Calculated properties

When the (100) surface of LaAu2Ag2 (I4/mmm) (4.0 Å film) is calculated with HISS, the computed bandgap is 0.00 eV.

When cubic ScZrIrAg (110) (F-43m, #216) (4.7 Å thick layer) is calculated with PET-MAD-S 1.6 (machine-learned potential), the specific surface energy is 1.33 J/m2.